Relaxed structures from a DFT study of the Zn vacancy at the perfect basal screw dislocation in ZnO (P63mc)

They can include metastable forms and reference structures, such as a clean host or a free molecule. Learned potentials proposed many of the starting structures, and made any amorphous part.

The defect in the dipole's cell (O288Zn287), relaxed in r2SCAN:
575
Lattice="16.8602 -15.5683 1.6174 16.7856 15.5684 -1.618 0 0 12.941" pbc="T T T"
O 23.581 7.474 -0.66
Zn 10.489 8.058 -0.657
O 12.36 7.468 -0.461
Zn 21.722 8.105 -0.478
O 21.718 10.085 -0.453
Zn 12.375 10.626 -0.453
O 21.733 4.881 -0.414
Zn 12.365 5.49 -0.402
O 17.974 7.479 -0.386
Zn 16.105 8.089 -0.376
O 16.106 10.065 -0.359
Zn 17.974 10.693 -0.36
Zn 21.748 2.905 -0.288
O 16.11 4.883 -0.316
Zn 17.98 5.503 -0.32
O 17.977 12.667 -0.266
O 12.342 2.284 -0.2
O 17.976 2.292 -0.19
Zn 16.108 2.909 -0.16
Zn 16.109 13.285 -0.236
Zn 18.014 0.323 0.041
Zn 32.118 0.328 -0.032
O 16.145 -0.297 0.087
Zn 12.384 0.321 0.177
O 3.939 2.283 0.225
Zn 16.13 -2.27 0.265
Zn 21.733 -2.281 0.271
Zn 30.145 2.934 0.328
O 12.388 -2.899 0.371
O 23.581 -2.915 0.441
O 10.541 -0.297 0.411
Zn 7.715 2.862 0.462
Zn 23.598 -4.883 0.582
Zn 10.532 -2.262 0.588
O 7.715 4.841 0.585
O 10.531 -5.484 0.702
Zn 26.432 0.241 0.664
O 26.412 2.196 0.675
Zn 26.397 5.48 0.741
O 27.363 -5.529 0.942
Zn 6.793 -4.844 0.986
O 6.787 -2.865 1.024
O 24.544 4.84 1.025
Zn 9.549 5.474 1.008
O 9.546 7.457 0.972
Zn 24.524 8.105 0.958
Zn 27.392 -2.455 1.089
Zn 24.576 2.858 1.139
O 20.777 7.479 1.134
Zn 4.923 -2.27 1.248
O 13.303 4.88 1.219
Zn 20.79 5.5 1.205
O 15.166 7.475 1.243
Zn 13.296 8.08 1.165
Zn 18.912 8.098 1.234
O 13.3 10.056 1.18
Zn 20.774 10.702 1.165
O 29.251 -2.965 1.295
Zn 6.785 0.351 1.304
O 9.491 2.249 1.251
O 20.793 2.278 1.317
O 18.92 4.883 1.294
Zn 15.172 5.499 1.302
O 18.906 10.076 1.26
Zn 15.168 10.679 1.261
O 24.695 -0.362 1.394
Zn 13.291 2.91 1.421
Zn 18.934 2.906 1.423
O 15.171 12.649 1.372
Zn 18.897 13.293 1.363
O 4.94 -0.296 1.465
Zn 1.243 0.327 1.546
O 15.157 2.292 1.454
O 18.992 -0.295 1.641
O 33.033 -0.313 1.586
Zn 20.882 0.314 1.602
Zn 29.495 0.369 1.641
Zn 15.194 0.321 1.698
O 15.219 -13.279 1.833
Zn 18.943 -12.65 1.789
Zn 18.952 -2.268 1.849
O 13.334 -0.303 1.798
Zn 4.881 2.912 1.845
O 18.945 -10.68 1.942
O 15.192 -2.895 1.882
O 20.814 -2.895 1.904
Zn 20.814 -10.064 2.006
Zn 15.216 -10.05 1.975
O 15.203 -8.079 2.021
Zn 18.946 -7.461 2.001
O 18.948 -5.488 1.967
Zn 15.199 -4.869 1.997
Zn 20.819 -4.868 2.034
Zn 13.326 -2.274 1.989
Zn 24.569 -2.28 2.04
O 27.756 -0.525 2.023
Zn 9.552 0.336 2.02
O 29.218 2.279 1.956
O 13.354 -10.677 2.101
O 20.809 -8.093 2.083
Zn 13.332 -7.471 2.13
O 13.335 -5.495 2.112
O 6.715 2.253 2.057
O 24.535 -5.543 2.194
O 9.574 -2.885 2.209
Zn 6.763 5.471 2.209
O 9.589 -8.106 2.325
Zn 24.54 -7.514 2.266
Zn 9.593 -4.862 2.322
Zn 27.339 2.829 2.335
O 27.361 4.86 2.325
O 7.734 -5.483 2.597
Zn 26.378 -4.955 2.564
O 26.332 -2.99 2.627
Zn 7.745 -2.247 2.65
O 10.506 4.86 2.624
Zn 23.591 5.491 2.634
O 23.576 7.474 2.564
Zn 10.482 8.101 2.593
O 23.596 2.223 2.724
O 21.725 4.864 2.816
Zn 12.359 5.502 2.837
O 12.345 7.478 2.78
O 17.966 7.481 2.847
Zn 21.721 8.105 2.751
O 21.717 10.084 2.78
Zn 12.339 10.708 2.776
O 3.979 -2.889 2.863
Zn 30.164 -2.29 2.925
O 7.796 -0.272 2.881
Zn 10.486 2.899 2.869
Zn 21.758 2.879 2.935
O 16.107 4.886 2.922
Zn 17.977 5.504 2.908
Zn 16.099 8.1 2.864
O 16.092 10.077 2.89
Zn 17.962 10.698 2.875
O 12.342 2.283 3.036
O 17.97 2.29 3.031
O 17.943 12.674 2.974
Zn 16.071 13.292 3.004
Zn 3.999 0.333 3.095
Zn 23.864 0.291 3.147
Zn 16.104 2.911 3.071
O 2.135 -0.303 3.185
O 21.871 -0.295 3.188
O 30.35 -0.347 3.244
Zn 18.013 0.319 3.241
Zn 32.162 0.342 3.221
O 16.145 -0.299 3.311
O 18.017 -13.278 3.413
Zn 16.158 -12.64 3.447
Zn 12.386 0.321 3.412
O 18.004 -2.892 3.462
Zn 16.137 -2.272 3.495
Zn 21.79 -2.251 3.505
O 27.505 -0.385 3.505
O 3.94 2.285 3.463
O 16.149 -10.673 3.596
O 21.754 -10.685 3.623
Zn 18.018 -10.053 3.562
O 18.008 -8.081 3.62
Zn 16.14 -7.46 3.64
O 16.142 -5.486 3.615
O 21.761 -5.507 3.645
Zn 18.01 -4.864 3.582
O 12.386 -2.909 3.607
O 10.543 -0.3 3.645
Zn 30.145 2.931 3.582
Zn 12.405 -10.067 3.726
O 12.399 -8.089 3.749
Zn 21.756 -7.48 3.698
Zn 12.389 -4.884 3.729
O 23.631 -2.908 3.681
Zn 7.718 2.863 3.699
Zn 23.621 -4.865 3.817
Zn 10.534 -2.264 3.822
O 7.719 4.841 3.82
O 23.615 -8.117 3.902
O 10.53 -5.51 3.938
O 26.338 2.546 3.914
Zn 10.524 -7.498 3.96
Zn 26.379 5.386 3.962
O 27.34 -5.485 4.199
Zn 6.797 -4.857 4.22
Zn 27.279 -2.243 4.194
Zn 9.55 5.484 4.241
O 9.546 7.463 4.207
Zn 24.532 8.079 4.186
O 6.786 -2.875 4.259
O 24.486 4.898 4.273
Zn 24.521 2.881 4.362
Zn 20.782 5.505 4.422
O 20.772 7.485 4.363
Zn 13.283 8.115 4.394
O 13.269 10.095 4.403
Zn 20.77 10.703 4.395
O 29.153 -2.883 4.509
Zn 4.925 -2.273 4.483
Zn 6.785 0.351 4.541
O 9.492 2.246 4.486
O 20.771 2.281 4.542
O 13.3 4.885 4.454
O 18.912 4.887 4.527
Zn 15.166 5.509 4.536
O 15.148 7.487 4.477
Zn 18.906 8.104 4.464
O 18.902 10.082 4.491
Zn 15.137 10.713 4.493
Zn 29.167 0.333 4.644
Zn 18.91 2.91 4.648
O 15.083 12.694 4.607
Zn 18.889 13.293 4.591
O 4.942 -0.3 4.705
O 15.157 2.291 4.687
Zn 13.292 2.915 4.655
O 24.555 -0.343 4.835
Zn 1.19 0.318 4.809
Zn 20.829 0.307 4.756
O 18.954 -0.302 4.856
O 32.97 -0.311 4.883
Zn 15.196 0.32 4.925
Zn 18.942 -12.654 5.039
O 13.337 -0.306 5.029
O 15.223 -13.266 5.069
O 15.195 -2.895 5.112
O 20.822 -2.902 5.112
Zn 18.958 -2.273 5.073
Zn 4.883 2.913 5.084
O 18.946 -10.682 5.182
Zn 15.217 -10.057 5.219
Zn 20.814 -10.064 5.241
Zn 18.944 -7.463 5.238
O 18.949 -5.489 5.2
Zn 15.201 -4.868 5.23
Zn 13.328 -2.278 5.22
O 29.143 2.236 5.157
O 15.205 -8.084 5.258
O 20.807 -8.093 5.313
O 13.338 -5.492 5.349
Zn 20.82 -4.871 5.254
Zn 24.56 -2.207 5.321
Zn 9.554 0.334 5.254
O 6.715 2.252 5.292
O 13.353 -10.68 5.354
Zn 13.336 -7.468 5.366
O 24.592 -5.476 5.439
O 9.575 -2.889 5.441
Zn 6.764 5.48 5.435
Zn 24.563 -7.459 5.504
Zn 9.59 -4.868 5.549
Zn 27.296 2.888 5.503
O 9.589 -8.152 5.563
O 27.342 4.89 5.628
O 7.737 -5.499 5.83
Zn 26.412 -4.762 5.799
O 23.569 7.506 5.812
Zn 10.474 8.133 5.813
O 26.448 -2.738 5.922
Zn 7.746 -2.248 5.881
O 10.508 4.86 5.855
Zn 23.561 5.53 5.869
O 23.525 2.306 5.989
O 12.335 7.496 6.009
Zn 21.707 8.115 5.983
O 21.714 10.094 6.012
Zn 12.331 10.72 6.024
O 3.971 -2.888 6.094
Zn 30.064 -2.263 6.147
O 7.799 -0.275 6.114
Zn 10.489 2.9 6.102
O 21.699 4.903 6.061
Zn 12.356 5.517 6.066
Zn 17.974 5.511 6.141
O 17.96 7.489 6.08
Zn 16.093 8.111 6.09
O 16.083 10.09 6.104
Zn 17.956 10.703 6.104
Zn 21.668 2.931 6.169
O 16.105 4.887 6.151
O 17.925 12.681 6.199
Zn 16.054 13.295 6.22
Zn 3.986 0.329 6.328
Zn 23.481 0.335 6.257
O 12.344 2.28 6.268
O 17.969 2.292 6.269
Zn 16.101 2.913 6.304
O 2.125 -0.307 6.42
O 21.66 -0.324 6.44
O 29.952 -0.283 6.402
Zn 31.891 0.296 6.428
O 16.137 -0.298 6.544
Zn 18.007 0.318 6.47
Zn 12.388 0.318 6.643
O 18.003 -13.284 6.653
Zn 16.141 -12.659 6.705
O 18.003 -2.894 6.686
Zn 16.136 -2.27 6.725
Zn 21.755 -2.285 6.739
O 3.934 2.282 6.696
O 16.145 -10.688 6.84
Zn 18.01 -10.06 6.8
O 16.139 -5.489 6.85
Zn 18.008 -4.867 6.813
O 12.389 -2.905 6.84
Zn 30.081 2.896 6.778
O 21.756 -10.683 6.859
O 18.004 -8.087 6.854
Zn 16.136 -7.463 6.878
Zn 21.75 -7.486 6.929
O 21.751 -5.511 6.876
O 23.612 -2.927 6.93
O 10.545 -0.301 6.878
Zn 7.719 2.865 6.932
Zn 12.391 -10.055 6.963
O 12.395 -8.081 6.984
Zn 12.39 -4.88 6.963
O 7.717 4.844 7.049
O 23.615 -8.108 7.116
Zn 23.611 -4.89 7.052
Zn 10.534 -2.266 7.053
Zn 10.518 -7.488 7.168
O 10.529 -5.501 7.168
O 26.314 2.35 7.169
Zn 26.376 5.518 7.208
O 27.324 -5.445 7.417
Zn 6.797 -4.859 7.443
O 9.544 7.465 7.427
Zn 24.512 8.12 7.43
O 6.787 -2.875 7.489
Zn 26.005 0.526 7.499
O 24.508 4.935 7.507
Zn 9.55 5.483 7.468
Zn 24.435 2.989 7.581
O 20.769 7.5 7.605
Zn 13.287 8.107 7.623
O 13.281 10.087 7.628
Zn 20.771 10.707 7.629
Zn 4.926 -2.273 7.71
Zn 27.308 -2.218 7.673
O 9.493 2.246 7.718
O 13.302 4.884 7.679
Zn 20.769 5.525 7.678
O 15.154 7.487 7.707
Zn 18.9 8.109 7.697
O 18.902 10.086 7.716
Zn 15.151 10.7 7.73
O 29.162 -2.865 7.8
Zn 6.785 0.35 7.771
O 20.759 2.296 7.804
O 18.906 4.894 7.764
Zn 15.168 5.509 7.768
O 15.129 12.677 7.849
Zn 18.891 13.295 7.809
O 4.944 -0.3 7.931
O 15.16 2.292 7.923
Zn 13.293 2.913 7.885
Zn 18.892 2.92 7.893
O 24.401 -0.366 7.96
O 32.884 -0.3 8.036
Zn 1.124 0.31 8.009
O 18.906 -0.305 8.111
Zn 20.761 0.328 8.053
Zn 29.161 0.325 8.141
Zn 15.197 0.32 8.162
O 15.157 -13.303 8.291
Zn 18.935 -12.66 8.275
O 15.196 -2.894 8.344
Zn 18.932 -2.276 8.309
O 13.336 -0.303 8.265
Zn 4.879 2.908 8.315
O 18.942 -10.688 8.418
Zn 15.195 -10.065 8.449
O 18.937 -5.495 8.435
O 20.795 -2.911 8.353
O 29.155 2.288 8.419
Zn 20.809 -10.068 8.476
O 15.195 -8.09 8.493
O 20.803 -8.096 8.547
Zn 18.939 -7.468 8.473
Zn 15.2 -4.867 8.463
Zn 20.808 -4.883 8.489
Zn 13.328 -2.274 8.453
O 27.34 -0.346 8.548
Zn 9.554 0.332 8.486
O 6.714 2.253 8.524
O 13.337 -10.704 8.575
Zn 13.329 -7.463 8.603
O 13.335 -5.489 8.585
Zn 24.519 -2.292 8.569
Zn 24.547 -7.488 8.739
O 24.549 -5.509 8.685
O 9.576 -2.883 8.676
Zn 6.758 5.462 8.67
O 9.583 -8.073 8.807
Zn 9.593 -4.863 8.782
Zn 27.333 2.937 8.782
O 27.321 4.894 8.836
Zn 10.485 8.079 9.048
O 7.733 -5.469 9.07
Zn 26.381 -4.865 9.063
Zn 7.745 -2.249 9.113
O 10.506 4.859 9.086
Zn 23.573 5.537 9.136
O 23.572 7.506 9.054
O 23.559 2.285 9.217
O 12.351 7.472 9.24
Zn 21.708 8.121 9.224
O 21.713 10.098 9.248
O 3.973 -2.884 9.323
O 26.329 -2.886 9.254
O 7.799 -0.273 9.346
Zn 10.488 2.896 9.334
O 21.715 4.9 9.295
Zn 12.362 5.495 9.3
O 17.97 7.486 9.317
Zn 16.1 8.099 9.324
O 16.102 10.076 9.335
Zn 12.346 10.683 9.259
Zn 17.972 10.697 9.341
Zn 30.126 -2.262 9.42
Zn 21.696 2.929 9.416
O 16.106 4.886 9.385
Zn 17.974 5.51 9.385
O 17.968 12.672 9.433
Zn 3.978 0.328 9.544
O 12.345 2.283 9.502
O 17.968 2.295 9.518
Zn 16.099 2.912 9.543
Zn 16.102 13.287 9.456
O 2.111 -0.301 9.607
Zn 23.509 0.335 9.583
O 21.685 -0.319 9.68
Zn 17.989 0.324 9.734
Zn 31.998 0.317 9.69
O 16.126 -0.299 9.789
O 30.125 -0.3 9.756
O 17.975 -13.29 9.877
Zn 16.109 -12.668 9.903
O 17.993 -2.896 9.93
Zn 12.389 0.32 9.88
O 3.925 2.28 9.925
Zn 17.997 -10.065 10.03
Zn 16.126 -2.271 9.964
Zn 21.707 -2.286 9.982
Zn 30.117 2.904 10.039
O 16.132 -10.696 10.064
O 21.749 -10.689 10.094
O 17.999 -8.091 10.089
Zn 16.132 -7.464 10.109
O 16.133 -5.49 10.084
O 21.73 -5.515 10.116
Zn 18.002 -4.869 10.05
O 12.391 -2.897 10.077
O 10.545 -0.296 10.115
Zn 12.399 -10.066 10.188
O 12.391 -8.091 10.219
Zn 21.744 -7.49 10.166
Zn 12.396 -4.87 10.201
O 23.556 -2.922 10.178
Zn 7.718 2.858 10.166
Zn 23.588 -4.892 10.296
Zn 10.534 -2.262 10.289
O 7.714 4.836 10.285
O 23.604 -8.127 10.353
Zn 10.529 -7.459 10.421
O 10.532 -5.481 10.409
Zn 26.364 0.274 10.39
O 26.369 2.233 10.368
Zn 26.38 5.511 10.455
O 27.349 -5.507 10.655
Zn 6.793 -4.843 10.687
O 6.785 -2.863 10.726
O 24.531 4.87 10.732
Zn 9.547 5.465 10.706
O 9.54 7.447 10.666
Zn 24.518 8.123 10.672
Zn 24.534 2.899 10.824
O 20.777 7.49 10.843
Zn 4.921 -2.271 10.944
Zn 27.34 -2.279 10.903
O 13.304 4.878 10.918
Zn 20.783 5.515 10.921
O 15.169 7.474 10.944
Zn 13.3 8.078 10.856
Zn 18.908 8.102 10.938
O 13.31 10.056 10.855
Zn 20.776 10.704 10.872
O 29.189 -2.903 11.034
Zn 6.783 0.349 11.002
O 9.493 2.248 10.954
O 20.781 2.292 11.041
O 18.917 4.89 11
Zn 15.172 5.497 11.007
O 18.908 10.079 10.958
Zn 15.176 10.682 10.963
O 24.598 -0.351 11.109
Zn 13.292 2.907 11.124
Zn 18.914 2.915 11.134
O 15.183 12.655 11.077
Zn 18.905 13.291 11.055
O 4.937 -0.295 11.154
Zn 1.205 0.322 11.242
O 15.16 2.292 11.163
O 32.987 -0.311 11.271
Zn 20.787 0.327 11.313
O 18.929 -0.301 11.353
Zn 15.197 0.321 11.41
Zn 29.23 0.302 11.422
O 15.191 -13.284 11.538
Zn 18.926 -12.659 11.488
O 13.336 -0.299 11.505
Zn 4.875 2.906 11.543
O 18.938 -10.688 11.646
O 15.195 -2.893 11.587
O 20.779 -2.908 11.605
Zn 18.92 -2.273 11.552
Zn 15.199 -10.065 11.681
Zn 20.805 -10.069 11.71
O 15.197 -8.09 11.728
Zn 18.937 -7.467 11.705
O 18.93 -5.494 11.672
Zn 15.2 -4.868 11.702
Zn 20.799 -4.881 11.734
Zn 13.328 -2.27 11.693
Zn 9.552 0.334 11.723
O 29.189 2.27 11.668
O 13.335 -10.694 11.81
O 20.801 -8.097 11.786
Zn 13.33 -7.47 11.838
O 13.335 -5.495 11.82
Zn 24.548 -2.28 11.768
O 6.711 2.253 11.759
O 24.538 -5.534 11.909
O 9.573 -2.875 11.913
O 27.435 -0.403 11.883
Zn 6.756 5.455 11.908
O 9.587 -8.084 12.041
Zn 24.54 -7.511 11.973
Zn 9.59 -4.851 12.023
Zn 27.335 2.863 12.006
O 27.328 4.839 12.052
O 7.732 -5.469 12.306
Zn 26.379 -4.932 12.279
O 10.506 4.86 12.328
O 26.33 -2.956 12.44
Zn 7.742 -2.243 12.352
O 23.605 2.257 12.445
Zn 23.6 5.496 12.362
O 3.987 -2.888 12.564
Zn 30.182 -2.296 12.639
O 7.793 -0.269 12.582
Zn 10.485 2.897 12.574
Zn 4.008 0.333 12.786
Zn 23.641 0.302 12.772
O 2.146 -0.305 12.855
O 21.785 -0.315 12.89
O 30.273 -0.34 12.961
O 18.003 -13.283 13.116
Zn 16.143 -12.649 13.144
O 17.998 -2.891 13.18
O 16.143 -10.682 13.298
O 21.746 -10.692 13.326
Zn 18.011 -10.057 13.265
O 18.005 -8.085 13.328
Zn 16.138 -7.46 13.342
O 16.138 -5.487 13.321
Zn 18.006 -4.865 13.293
Zn 12.391 -10.072 13.428
Zn 21.746 -7.484 13.401
O 21.737 -5.51 13.351
Zn 12.395 -4.872 13.435
O 12.388 -8.096 13.454
O 23.601 -8.136 13.591
Zn 10.53 -7.461 13.661
